At the revPBE level, a sheet of Al3BN4 shows a highest Gamma-point phonon wavenumber of the calculated cell of 1029 cm⁻¹.

According to DFT-PBEsol, a 2D slab of BiSbO2Br2 has a highest Gamma-point phonon wavenumber of the calculated cell of 527.6 cm⁻¹.

According to SevenNet-0 (machine-learned potential), Cd3ZnTe4 (P-43m) has a highest Gamma-point phonon wavenumber of the calculated cell of 145.7 cm⁻¹.

At the optB88-vdW level, Ge5C3 (P-43m) shows a highest Gamma-point phonon wavenumber of the calculated cell of 575.3 cm⁻¹.

At the DFT-PBE level, HfZrTi2O8 (P2) shows a highest Gamma-point phonon wavenumber of the calculated cell of 788.1 cm⁻¹ and a ZrTiO4–HfTiO4 mixing energy (P2/c endmembers as reference) of 0.139 meV/atom.

At the DFT-PBE level, AlGaSb2 (P-4m2) shows a highest Gamma-point phonon wavenumber of the calculated cell of 315.7 cm⁻¹ and a GaSb–AlSb mixing energy (F-43m endmembers as reference) of 3.593 meV/atom.

According to GFN1-xTB (tight binding), Si7Ge (P-43m) has a highest Gamma-point phonon wavenumber of the calculated cell of 438.4 cm⁻¹ and an alloy formation energy referenced to the Fd-3m phases of germanium and silicon of -53.68 meV/atom.

According to DFT-PBE, wurtzite GaN (P6_3mc) has a highest Gamma-point phonon wavenumber of the calculated cell of 656.6 cm⁻¹.

At the MACE-MPA-0 (machine-learned potential) level, KNa2Nb3O9 (P3m1) shows a highest Gamma-point phonon wavenumber of the calculated cell of 884.8 cm⁻¹ and a KNbO3–NaNbO3 mixing energy (R3m endmembers as reference) of 2.130 meV/atom.

At the PET-MAD-S 1.6 (machine-learned potential) level, CaAgAs (P-62m) shows a highest Gamma-point phonon wavenumber of the calculated cell of 238.6 cm⁻¹.

According to MACE-MPA-0 (machine-learned potential), Cs3BiSbBr9 (P3m1) has a highest Gamma-point phonon wavenumber of the calculated cell of 208.3 cm⁻¹ and a Cs3Bi2Br9–Cs3Sb2Br9 mixing energy (P-3m1 endmembers as reference) of -1.008 meV/atom.

According to MACE-MPA-0 (machine-learned potential), CsRbTl2BrCl5 (Imm2) has a highest Gamma-point phonon wavenumber of the calculated cell of 229.9 cm⁻¹.

At the PET-MAD-S 1.6 (machine-learned potential) level, Nb4TaC4N (Amm2) shows a highest Gamma-point phonon wavenumber of the calculated cell of 518.0 cm⁻¹ and a Nb4TaN5–Nb4TaC5 mixing energy (Amm2 endmembers as reference) of -32.54 meV/atom.

According to DFT-PBE, InGaAl2Se6 (R3) has a highest Gamma-point phonon wavenumber of the calculated cell of 285.2 cm⁻¹ and a GaAlSe3–InAlSe3 mixing energy (R32 endmembers as reference) of 2.484 meV/atom.

According to DFT (LDA), CsKAgInCl6 (F-43m) has a highest Gamma-point phonon wavenumber of the calculated cell of 317.0 cm⁻¹.

At the DFT-PBE level, CuPt-ordered GaAlAs2 shows a highest Gamma-point phonon wavenumber of the calculated cell of 366.2 cm⁻¹.